| compound | symmetry | case | theory | remark | result |
|---|---|---|---|---|---|
| intergranular titanium diffusion along the Σ3(112)[1-10] symmetrical tilt boundary in fcc rhodium | - | - | RPBE | the same calculation in r2SCAN missed its lab check | sum of migration energy along [1-10] and any defect formation energy 2.41 eV; sum of migration energy along [11-1] and any defect formation energy 2.45 eV; activation energy difference relative to bulk diffusion, along the easiest direction -1.05 eV; lowest grain-boundary diffusion activation energy relative to bulk, including the segregation energy -1.14 eV |
| amorphous In-Ga oxide (In:Ga = 1:2) | - | O atom (bonded to 1 In and 2 Ga at 1.85 to 2.22 Å), defect-free, quenched sample 4 | LAK on r2SCAN geometries | such values missed their lab check; a learned potential made the glass | ¹⁷O quadrupolar coupling constant C_Q 5.34 MHz |
| unpassivated (0001) face of hexagonal La2O3 | - | ordered monolayer of the sulfonic acid C12H26O3S (R-SO3H → RSO3* + H*, R = dodecyl, H* on a surface anion), coverage 2.99 molecules nm⁻², 2 per surface cell | rev-vdW-DF2 | this kind of calculation missed its lab check; such changes were mostly too negative; includes a rearrangement of the surface | ΔΦ (vacuum level shift, no band bending) -0.68 eV |
| hydroxylated monoclinic ZrO2(-111), with 4.5 bridging OH per nm² | - | adsorbed product of the step O-H* + (O)2Zr(C5H5)(NMe2)* → (O)3Zr(C5H5)* + HNMe2 (earlier: ZrCp(NMe2)3 binds at O-H and loses NMe2 as HNMe2, then the grafted group loses NMe2 as HNMe2 to another O-H), coverage 0.75 per nm² | r2SCAN on r2SCAN+rVV10 geometries | the product may have lower forms | change in vacuum level on adsorption (after minus before) 0.00 eV |
| gaseous YCp3 | - | name: tris(cyclopentadienyl)yttrium | binary-encounter-Bethe (BEB) theory on G0W0 levels//ωB97X-D3(BJ) | not checked against measurements | σ_max (total electron-impact ionization) 41.9 Å²; electron energy at the ionization cross section maximum 70 eV |
| α-quartz SiO2 | P3221 | Mg on Si's site next to a vacancy of O, net spin 0 μB at charge 0 and 1 μB at charge -1, in a metastable form at charge 0 | DFT (r2SCAN) | it has rearranged away from the named sites; this method missed its lab check | (0/-) CTL above the VBM 3.27 eV; (0/-) CTL below the CBM 3.33 eV |
| bare monoclinic HfO2(-111) | - | reaction N2H4 → NHNH2* + H* (dissociative adsorption), 1.31 nm² cell | transition-state theory on rev-vdW-DF2//r2SCAN+rVV10 | r2SCAN+rVV10 missed its lab check on barriers; a higher saddle may lie on the way | common logarithm of the rate coefficient in s⁻¹ for reaction from the adsorbed state at T = 100 °C 2.7; common logarithm of the rate coefficient in s⁻¹ for reaction from the adsorbed state at T = 200 °C 4.9; common logarithm of the rate coefficient in s⁻¹ for reaction from the adsorbed state at T = 300 °C 6.3; common logarithm of the rate coefficient in s⁻¹ for reaction from the adsorbed state at T = 400 °C 7.3 |
| OOH on Ru(0001) with 11.8 preadsorbed O atoms per nm² | - | cell cross-section 1.02 nm^2 | RPBE//rev-vdW-DF2 | the same calculation in rev-vdW-DF2 missed its lab check on clean surfaces; an adsorbed state may be short-lived | formation energy w.r.t. H2O(g) + H2(g) 4.15 eV |